[MS0] rhombohedral Nb3 Pd2 Ti3 [R32, No. 155]: formation energy = -0.36 eV/atom
[AM05] rhombohedral Ge4 S2 Se1 Te1 [R3m, No. 160] (remark: doubtful: it includes the strain energy of another functional's geometry): formation energy = -0.22 eV/atom